Relaxed structures from a DFT study of these cases:
- perovskite BaTiO3 with 2 Sr for Ba and 2 Zr for Ti in 8 formula units; one quasi-random cell, stress-free
- perovskite SrZrO3; stress-free

They can include metastable forms, forms that only their symmetry keeps from distorting, and reference structures, such as a clean host or a free molecule. Many lattices were held, and may come from another functional. Learned potentials proposed many of the starting structures, and made any amorphous part.

A crystal, started in the perovskite structure (Ba3SrTi3ZrO12), loosely relaxed in PBEsol with the lattice free:
{"group": "Cm", "cell": {"a": 11.311, "b": 11.314, "c": 4.085, "beta": 90.21}, "sites": [["Ba", "2a", 0.4926, 0, 0.0041], ["Ba", "4b", 0.2477, 0.2452, 0.0025], ["O", "2a", 0.2474, 0, 0.974], ["O", "2a", 0.2571, 0.5, 0.9862], ["O", "4b", 0.0009, 0.2461, 0.9703], ["O", "4b", 0.1229, 0.3682, 0.4797], ["O", "4b", 0.1273, 0.1211, 0.4807], ["O", "4b", 0.377, 0.1266, 0.487], ["O", "4b", 0.385, 0.3738, 0.4732], ["Sr", "2a", 0.0017, 0, 0.0206], ["Ti", "2a", 0.2387, 0, 0.5184], ["Ti", "4b", 0.4949, 0.2475, 0.5239], ["Zr", "2a", 0.2508, 0.5, 0.4913]]}

A crystal, started in the perovskite structure (6 Ba, 24 O, 2 Sr, 6 Ti and 2 Zr atoms), loosely relaxed in PBEsol with the lattice free:
40
Lattice="8.1775 0.0037 0.0113 0.0037 7.9917 0.0019 0.0113 0.0019 8" pbc="T T T"
Ba 8.13 4.034 0.024
Ba 4.037 4.053 0.017
O 6.173 6.019 0.05
O 2.083 6.053 0.045
O 6.211 1.939 0.087
O 2.112 2.019 0.081
Ti 1.927 5.973 1.905
Ti 6.019 6.086 1.908
O 2.088 0.026 1.976
Ti 1.911 1.918 1.967
O 0.089 1.974 1.972
O 4.174 1.98 1.968
Ti 5.997 2.057 1.976
O 6.151 3.982 2.001
O 2.063 4.078 2.004
O 0.069 6.038 1.967
O 4.162 6.043 1.973
O 6.178 7.957 1.991
O 2.099 2.025 3.918
O 6.177 1.973 3.927
Ba 8.131 4.042 3.935
Ba 4.036 4.057 3.931
Ba 4.046 7.976 3.942
Ba 8.127 7.964 3.95
O 2.062 6.041 4.027
O 6.153 6 4.029
Ti 1.913 6.025 5.932
Ti 6.004 6.015 5.935
O 0.025 1.965 6.033
Zr 2.048 2.006 5.996
Zr 6.136 1.995 6.005
O 2.102 4.095 6.028
O 6.182 4.077 6.041
O 0.09 6.029 6.034
O 4.18 6.038 6.038
O 4.113 1.954 6.053
O 2.118 7.931 6.076
O 6.218 7.911 6.07
Sr 8.06 7.944 8.01
Sr 3.976 7.963 8.006

A crystal, started in the perovskite structure (Ba3SrTi3ZrO12), relaxed in PBEsol with the lattice free:
{"group": "Cm", "cell": {"a": 11.33, "b": 11.305, "c": 4.087, "beta": 90.34}, "sites": [["Ba", "2a", 0.0028, 0.5, 0.0107], ["Ba", "4b", 0.2467, 0.2545, 0.0107], ["O", "2a", 0.2465, 0, 0.994], ["O", "2a", 0.2564, 0.5, 0.9829], ["O", "4b", 0.1203, 0.1298, 0.481], ["O", "4b", 0.1309, 0.3775, 0.4955], ["O", "4b", 0.3793, 0.3775, 0.4897], ["O", "4b", 0.3815, 0.1295, 0.4871], ["O", "4b", 0.4995, 0.254, 0.9786], ["Sr", "2a", 0.4903, 0.5, 0.0316], ["Ti", "2a", 0.2434, 0.5, 0.5281], ["Ti", "4b", 0.4938, 0.2578, 0.5319], ["Zr", "2a", 0.2484, 0, 0.499]]}

A crystal, started in the perovskite structure (Ba3SrTi3ZrO12), relaxed in r2SCAN+rVV10 with the lattice free:
{"group": "Cm", "cell": {"a": 11.367, "b": 11.342, "c": 4.094, "beta": 90.32}, "sites": [["Ba", "2a", 0.4971, 0, 0.9907], ["Ba", "4b", 0.2533, 0.2456, 0.9908], ["O", "2a", 0.2435, 0, 0.0179], ["O", "2a", 0.2545, 0.5, 0.0054], ["O", "4b", 0.0008, 0.2457, 0.0218], ["O", "4b", 0.1189, 0.3702, 0.5108], ["O", "4b", 0.1206, 0.1225, 0.5093], ["O", "4b", 0.369, 0.1222, 0.504], ["O", "4b", 0.3805, 0.3706, 0.5161], ["Sr", "2a", 0.0092, 0, 0.9745], ["Ti", "2a", 0.2567, 0, 0.4726], ["Ti", "4b", 0.0065, 0.2418, 0.4685], ["Zr", "2a", 0.2519, 0.5, 0.5012]]}

A crystal, started in the perovskite structure (Ba3SrTi3ZrO12), relaxed in LDA with the lattice free:
{"group": "Cm", "cell": {"a": 11.227, "b": 11.21, "c": 4.039, "beta": 90.26}, "sites": [["Ba", "2a", 0.0036, 0.5, 0.0092], ["Ba", "4b", 0.2473, 0.2546, 0.0093], ["O", "2a", 0.2445, 0, 0.9942], ["O", "2a", 0.2561, 0.5, 0.9864], ["O", "4b", 0.1198, 0.1298, 0.4812], ["O", "4b", 0.1301, 0.377, 0.4963], ["O", "4b", 0.3787, 0.3779, 0.4911], ["O", "4b", 0.3814, 0.1295, 0.4872], ["O", "4b", 0.4994, 0.2538, 0.9821], ["Sr", "2a", 0.4909, 0.5, 0.0287], ["Ti", "2a", 0.245, 0.5, 0.5246], ["Ti", "4b", 0.4949, 0.2569, 0.5295], ["Zr", "2a", 0.2486, 0, 0.4985]]}
